1. clean (111) surface of rhodium, tetrakis(dimethylamido)hafnium adsorbed on a full inhibitor layer of (dimethylamino)trimethylsilane (bound by SiMe3(NMe2) → SiC5H14N* + ½ H2; 2.0 per nm²), cell footprint 0.99 nm²: r²SCAN+rVV10 (remark: r2SCAN+rVV10's magnetism here may be an artefact) shortest H–Rh distance between the molecule and the surface (H in the molecule, Rh in the surface) 2.97 Å, precursor Hf height above the top non-hydrogen atom of the undisturbed layer 1.5 Å, sum of the Bader net atomic charges over the adsorbed molecule -0.02 e
2. OH-terminated amorphous HfO2 (6.7 OH nm⁻²), reaction [C6H6N]* + Hf(OiPr)4 → OiPr* + [C6H6N]Hf(OiPr)3 (Hf(OiPr)4 = tetraisopropoxohafnium) at a full inhibitor layer of aniline (bound by aniline + OH* → C6H6N* + H2O; 4.2 per nm²), lateral cell area 1.19 nm², under 10 Pa of gas: transition-state theory on optB88-vdW//r²SCAN+rVV10 (remark: not checked against measurements; one patch of a glass that a learned potential made; the separated products may be too high; with estimated vibrations) Ea,des of the gaseous product at 250 °C (Arrhenius) 1.40 eV, log10 of the rate coefficient for desorption of the gaseous product in s⁻¹ at 250 °C 6.8
3. clean (0001) surface of ruthenium, tetrakis(dimethylamido)hafnium adsorbed on a full inhibitor layer of diethyl disulfide (bound by Et2S2 → 2 C2H5S*; 2.5 per nm²), cell footprint 1.57 nm²: r²SCAN+rVV10 (remark: not checked against measurements) molecular adsorption energy (negative if bound) -0.69 eV
4. clean TiN (100) facet, Mo(CO)6 adsorbed on a full inhibitor layer of trimethoxy(propyl)silane (bound by Si(nPr)(OMe)3 → SiC5H13O2* + CH3O*; 1.7 per nm²), cell footprint 1.78 nm²: r²SCAN+rVV10 (remark: not checked against measurements) molecular adsorption energy (negative if bound) -0.64 eV